Simulation summary

Task: estimate the PBEsol result for In2O3 (#206) (bixbyite structure).
Answer: lattice constant a 10.159 Å
In experiments on it, a = 10.11 Å (cubic).